Simulation summary

Task: estimate the DFT (PBEsol) result for the band of the symmetric Si-C stretch of CH3 bonded to Si (mixed with the symmetric Si-O stretch of O bonded to two Si; one mode per cell) at the reacting site before the step O-SiMe3* + GaMe3 → O-GaMe2* + SiMe4 (earlier: SiMe3(NMe2) binds at O-H and loses NMe2 as HNMe2) on (101) surface of α-cristobalite SiO2 with 4.9 Q³ silanols/nm² (A_cell = 1.6 nm²) (remark: not checked against measurements; less sure, as it couples to atoms that were held).
Answer: IR intensity per cell with the field normal to the surface 4.9 km/mol